α-cristobalite SiO2(101) with 4.9 single silanols per nm², band of the Si-O stretch of O bonded to Hf and Si (mixed with the Hf-O stretch of O bonded to Hf and Si; one mode per cell) at the reacting site after the step O-HfCl3* + H → O-HfCl2* + HCl (earlier: HfCl4 binds at O-H and loses Cl as HCl), 1.6 nm² cell by PBEsol (remark: not checked against measurements; the product may have lower forms) → I$_{IR}$ per cell (E ⊥ surface) 200 km/mol
a-InGaZnO (In:Ga:Zn = 2:1:1), Ga atom (with a share of the trapped electrons; neighbours O at 1.85, 1.85 and 2.00 Å; nearest metal Ga at 2.43 Å; 1.7 Å from the defect) at an O vacancy (charge 0; the missing O was bonded to 1 In and 2 Ga; nearest metals Ga at 1.1 Å, Ga at 1.7 Å, In at 2.6 Å, In at 3.0 Å and Zn at 3.3 Å) by r2SCAN (remark: a learned potential made the glass) → Δn$_{s}$ in the atomic sphere relative to the same atom without the defect 0.08
aqueous [Ge(C6H4NO2)(OH)4]⁻, octahedral, singlet, ligand bound by 1 carboxyl O and 1 ring N; ligand, in any protonation state: picolinate by ωB97M-V/SMD//B3LYP-D4 with 12 explicit outer waters → net IAO charge on the outer-sphere waters -0.44 e
hydroxylated ($\bar{1}$11) surface of monoclinic HfO$_{2}$ with 2.3 terminal and 2.3 bridging OH groups per nm², O atom (in Cl3HMoO; bonded to H and Mo, and to Hf of the surface) of the adsorbed product of the step O-MoCl4* + H2O → O-MoCl3(OH)* + HCl (earlier: MoCl5 binds at O-H and loses Cl as HCl), adsorbate coverage of 0.76 per nm² by r2SCAN+rVV10 (remark: the product may have lower forms) → interatomic distance between bonded O and H atoms 0.96 Å, interatomic distance between bonded O and Mo atoms 2.15 Å, interatomic distance of the O-Hf bond (adsorbate to substrate) 2.14 Å, height h above the top non-H atom of the adsorbate-free slab 0.6 Å
GaAlAs2 (P-4m2) with S on 6.25% of the As sites (1.4×10²¹ cm⁻³), ordered alloy, periodic array of neutral dopants, at the undoped r2SCAN lattice, no spin-orbit coupling by HSE06 on r2SCAN geometries (remark: not checked against measurements) → ΔE$_{V}$ on doping (host-core aligned) -0.125 eV, remaining spectral weight at the top of the valence band 94 %, S contribution to the valence band maximum 2.0 %, shift of the conduction band minimum on doping, referenced to the host atomic cores -0.146 eV, unfolded spectral weight of the conduction band minimum 96 %, proportion of the CBM wavefunction residing on S 3.2 %
ScF3(100) at its fivefold site, ligand transfer F* + SiCl(CH3)3 → Cl* + SiF(CH3)3, which hands Cl to a top Sc atom (originally bonded to 5 F), 1.62 nm² cell by r2SCAN+rVV10 (remark: this method missed its lab check on barriers; a more strongly bound state lies off this path) → effective barrier including desorption, defined as the largest rise from any state to a later state 0.88 eV
a-Ga-Zn-O (cation ratio Ga:Zn = 1:5), Zn atom (bonded to 4 O; 3.82 Å from the defect) at interstitial H (charge +1; as a hydroxyl; nearest metals Zn at 2.5 Å, Zn at 2.6 Å, Zn at 2.6 Å, Zn at 2.7 Å and Zn at 2.7 Å) by LAK on r2SCAN geometries (remark: such values missed their lab check; a learned potential made the glass; includes a lasting rearrangement of the glass) → QCC C_Q for Zn-67 24.4 MHz
amorphous In-Ga-Zn oxide (In:Ga:Zn = 1:1:2), O atom (neighbours Ga at 1.85 Å (which has 4 O), Zn at 1.90 Å (4 O), Ga at 1.93 Å (3 O); 3.07 Å from the defect) at an O vacancy (charge 0; the missing O was bonded to 1 Ga and 2 Zn; nearest metals Zn at 1.6 Å, Ga at 1.6 Å, Zn at 2.1 Å, Zn at 3.3 Å and Ga at 3.3 Å) by LAK on r2SCAN geometries (remark: such values missed their lab check; a learned potential made the glass; includes a lasting rearrangement of the glass) → ¹⁷O C_Q 4.68 MHz, asymmetry parameter of the nuclear quadrupole interaction 0.27
amorphous SiBCN with 8 at.% H (Si$_{28}$B$_{24}$N$_{54}$C$_{8}$H$_{10}$ model), reaction Si-N + CH3OH → Si-OCH3 + H-N of one molecule with one Si-N bond, at one 1.84 Å bond picked for a low transition state and for a low product, with the attacked Si bonded to 4 N, and the leaving N to 3 Si at angles of 108° and 129° to the bond, before the molecule comes by r2SCAN+rVV10 (remark: the glass is a bond-switching model) → Bader atomic charge Q of the attacked silicon centre 3.05 e, Bader charge on the leaving N atom -2.28 e
aqueous scission of the silicon–oxygen bond in Si(OH)$_{2}$F-OSiH$_{3}$ (a molecular model for SiO$_{2}$) by H$_{3}$PO$_{4}$ in the presence of H$_{3}$O⁺, 3 extra explicit H2O, [preassociated etchant] = 1 M, associative mechanism by r2SCAN-D4/SMD//B3LYP-D4 (remark: this method missed its lab check) → effective activation Gibbs energy at 25 °C (maximum rise above the lowest preceding minimum, reactants included) 66.4 kJ/mol, base-10 logarithm of the per-bond Eyring rate in s⁻¹ at 25 °C and a pre-associated etchant concentration of 1 mol L⁻¹ 1.2
hydroxylated bixbyite In2O3(111), with 3.4 bridging OH per nm², etch step *In + *OH + HF(g) → *In-F + H2O(g) (HF turning OH into H2O), 1.78 nm² cell by rev-vdW-DF2//r2SCAN+rVV10 (remark: not checked against measurements; a higher saddle may lie on the way; includes a rearrangement after desorption; no saddle was found; the barrier from the intact adsorbed state is unknown) → overall reaction barrier, taken as the greatest climb from any state to a later one on the energy profile including desorption 0.77 eV
N replacing O, plus added H, near the interface of an amorphous HfO$_{2}$ layer on amorphous In$_{2}$O$_{3}$, 0.6 Å from interface 1 on the amorphous In$_{2}$O$_{3}$ side by HSE06 (remark: one site in one model; includes a wider rearrangement of the stack; not checked against measurements) → H binding energy at fixed charge state q = +2 (free-atom reference, positive = bound) 3.49 eV
CH$_{3}$OH* → CH$_{3}$O* + H* on Ir(111) precovered with 2.9 PF$_{3}$/nm², supercell area of 1.03 nm² by optB88-vdW//rev-vdW-DF2 (remark: not checked against measurements) → surface reaction energy ΔE, each adsorbate in its own cell 0.23 eV
hexagonal La$_{2}$O$_{3}$, $\mathrm{Co_{i}}$, dopant-favourable growth limit, μ_Co − μ_Co(elemental) = 0 eV by r2SCAN with HSE06 band edges (remark: a lower state may be missing; an unsure finite-size correction; not checked against measurements) → defect formation energy at the valence band maximum (q = +5) -4.63 eV, defect formation energy at the valence band maximum (q = +4) -4.28 eV
thermal ALD cycle CoCl2 / purge / (CH3)2NNH2 / purge for Co on Co(0001), doses: 10 Pa for 2 s then 100 Pa for 10 s, with 5 s purges by a mean-field microkinetic model on optB88-vdW//rev-vdW-DF2 (worse than guessing on published processes) (remark: this model missed its lab check; growth may be false or begin too cold, as the functionals may put it too far downhill; no growth of Co, with solid CoCl2 favoured) → net areal density of Co atoms added per cycle at 100 °C 0.00 atoms/nm², net areal density of Co atoms added per cycle at 200 °C 0.00 atoms/nm²
P/Ru(10$\bar{1}$1) penetration TS, P at 1.5 atoms/nm², between the most stable on-surface site and the most stable site in the 2.15–4.3 Å subsurface region by rev-vdW-DF2 (remark: the saddle leads to a state with a displaced host atom) → vibrational wavenumber of P in the frozen host (lower of two modes normal to the path) 438 cm^-1, higher frequency of the two P modes orthogonal to the reaction coordinate in a rigid host 536 cm^-1
amorphous In-Ga oxide (In:Ga = 1:5), O atom (neighbours Ga at 1.90 Å (which has 4 O), Ga at 1.93 Å (4 O), Ga at 1.97 Å (4 O); 1.5 Å from the defect) at an O vacancy (charge +2; the missing O was bonded to 3 Ga; nearest metals Ga at 1.4 Å, Ga at 2.2 Å, Ga at 2.4 Å, Ga at 3.4 Å and Ga at 3.5 Å) by r2SCAN with half a core hole (remark: such values missed their lab check; a learned potential made the glass; the structure isn't a minimum in HSE06; includes a lasting rearrangement of the glass) → O K-edge XANES onset shift (same atom, with defect minus without) 0.87 eV, E$_{centroid}$(with defect) − E$_{centroid}$(without defect) for the same atom's O K-edge absorption -0.07 eV
interstitial oxygen near the interface between amorphous Al$_{2}$O$_{3}$ and bixbyite In$_{2}$O$_{3}$(001), 0.4 Å into the amorphous Al2O3 from interface 2, bonded to 2 Al + 1 In at charge +2, bonded to 4 Al at charge -2, Fermi level at the VBM of bixbyite In2O3, against O2 molecules by HSE06 (remark: one site in one model; the defect moves or rebonds away from this site; not checked against measurements) → E$_{f}$ (q = 0) 1.27 eV
adsorbate-free GaSb(110), etch step (*Sb)2(*SbBr)GaBr → the surface without it + GaBr(g) (GaBr leaving; once the site has reacted with 1 Br2), 1.58 nm² supercell by HSE06-D3(BJ)//r2SCAN+rVV10 (remark: not checked against measurements; it's only for a move to another site) → ΔE to the adsorbed final state, prior to desorption 1.11 eV
a single H adatom on bare anatase TiO2(101) by r2SCAN+rVV10 → distance to the closest O atom at the energetically most favorable site 0.97 Å, z$_{ad}$ − z$_{top}$(clean) at the lowest-energy site 0.56 Å, QTAIM (Bader) charge at the minimum-energy site 0.61 e, magnitude of the adatom's Hirshfeld magnetic moment (spin only) at the lowest-energy site 0.00 Bohr magnetons
cleavage of the Si–O bond in Si(OSiH$_{3}$)$_{2}$(CH$_{3}$)-OSiH$_{3}$, a molecular model of low-k organosilicate glass, by aqueous H$_{3}$PO$_{4}$ + H$_{3}$O⁺, direct mechanism with no adduct intermediate, 3 additional explicit waters, preformed etchant complex at 1 mol/L by PBE0-D3(BJ)/SMD//B3LYP-D4 (remark: this method missed its lab check) → effective activation Gibbs energy at 25 °C (maximum rise above the lowest preceding minimum, reactants included) 80.0 kJ/mol, base-10 logarithm of the per-bond Eyring rate in s⁻¹ at 25 °C and a pre-associated etchant concentration of 1 mol L⁻¹ -1.2
reaction Cu(hfac)2* → Cu(CF3C(O)CC(CF3)O)(hfac)* + H* on Al-terminated θ-CuAl2(001) precovered with 2.7 C2H5 per nm², 1.83 nm² cell, hfac: hexafluoroacetylacetonate by r2SCAN+rVV10//rev-vdW-DF2 (remark: the same calculation in rev-vdW-DF2 missed its lab check on clean surfaces' barriers; the surface itself rearranges; a lower path, on which other bonds change too, may exist; further bonds break past the saddle) → saddle-point energy with respect to the gaseous reactant -3.33 eV
amorphous Ga-Zn oxide (Ga:Zn = 5:1), O atom (bonded to 3 Ga; 1.63 Å from the defect) at an O vacancy with two H 2.7 and 4.2 Å away (charge +2; as one H on metal and a hydroxyl; the missing O was bonded to 3 Ga; the metals nearest to the vacant site are Ga at 2.0 Å, Ga at 2.1 Å, Ga at 2.4 Å, Ga at 2.8 Å and Ga at 3.4 Å) by LAK on r2SCAN geometries (remark: such values missed their lab check; a learned potential made the glass) → ¹⁷O C_Q 5.83 MHz
otherwise hydrogen-terminated Si(110) surface, band of the Ge-Si stretch of SiH3 bonded to Ge (one mode per cell) at the reacting site before the step SiH3* → SiH* + H2(g) (at two bonded surface atoms (Ge-SiH3 and Ge-H)), 1.3 nm² surface cell by PBEsol → ν̃_harm 335 cm^-1